compound & space group & case & method & remark & result \\
\hline
CaPtAl$_{3}$ & Fmm2, orthorhombic & - & GGA-PBEsol & - & V/N 19.4 Å³ per atom \\
Zr$_{5}$Ru$_{4}$Cu(110) & P4/mmm, tetragonal & 6.8 Å thick layer & r²SCAN & - & mean density of states in a window of roughly ±0.2 eV centred on E$_{F}$ 0.758 states/eV per atom \\
YSc$_{5}$AlN$_{7}$ & Cm, monoclinic & neutral scandium-site vacancy (site 4 of 5), 42-atom supercell, referenced to the pure elements & r2SCAN+D3(BJ)-ATM & - & formation enthalpy 10.18 eV \\
orthorhombic LaTaO$_{4}$ & - & barium-on-lanthanum substitution, 1/4 substitution & HLE17 & - & total magnetization of the cell 1 μ_B; highest spin moment of any atom 0.523 μ_B \\
CsLi2Sb & Pmmn & - & GGA-PBEsol & - & frequency of the lowest Γ-point optical mode (negative values denote imaginary frequencies) 32.81 1/cm \\
OsTlO3 & R-3 & (10-11) surface, 9.0 Å film & r²SCAN & - & conduction band minimum below the vacuum level 3.58 eV \\
CaPtGe & P2$_{1}$3, cubic & - & PET-OMat-S (machine-learned potential) & - & G$_{H}$ 10.12 GPa; VRH-averaged elastic modulus E 28.93 GPa; c$_{11}$ 73.41 GPa; c$_{12}$ 65.64 GPa; c$_{44}$ 18.78 GPa; Poisson's ratio ν$_{H}$ in the Hill approximation 0.429 \\
AgCuSb & I4/mmm, tetragonal & - & r²SCAN & - & mean density of states in a window of roughly ±0.2 eV centred on E$_{F}$ 0.349 states/eV per atom \\
BiSb3SeTe5 & Cm & sheet, 2 layers & r2SCAN+D3(BJ) & doubtful & VBM depth below vacuum 4.78 eV \\
Sb$_{3}$AsSe$_{6}$ & P2$_{1}$/m, monoclinic & - & r2SCAN+D3(BJ) & - & formation energy per atom -0.20 eV per atom \\
CsLaTe$_{2}$(11$\bar{2}$0) & R3m, rhombohedral & 7.0 Å thick layer & r²SCAN & - & VBM depth below vacuum 4.10 eV \\
Rh$_{3}$P$_{2}$ & C222, orthorhombic & bismuth-on-phosphorus substitution, 1/12 substitution & HLE17 & - & mean density of states in a window of roughly ±0.4 eV centred on E$_{F}$ 0.417 states/eV per atom \\
AgCu$_{2}$PS$_{4}$ & Pmn2$_{1}$, orthorhombic & antimony-on-sulfur substitution (site 1 of 3), 1/16 substitution & HSE & - & computed largest gap near E$_{F}$ 0.952 eV; computed energy gap between occupied and unoccupied states 0.521 eV; total magnetization of the cell 1 μ_B; highest spin moment of any atom 0.213 μ_B \\
IrCuB & Fdd2, orthorhombic & neutral copper-site vacancy, simulation box of 24 atoms & GGA-PBEsol & - & average nearest-neighbor outward relaxation at the defect site 0.000 Å; largest atomic shift in the host crystal 0.057 Å \\
Mg$_{4}$Au$_{5}$Al & P4/mmm, tetragonal & - & HISS & - & mean density of states in a window of roughly ±0.2 eV centred on E$_{F}$ 0.210 states/eV per atom \\
Ti$_{4}$WCo$_{3}$ & P4/mmm, tetragonal & - & r²SCAN & - & cell parameter a 3.035 Å; c-axis lattice parameter 11.88 Å; crystallographic density D$_{x}$ 8.381 g/cm3; mean nearest-neighbour distance 2.589 Å; smallest interatomic separation 2.541 Å \\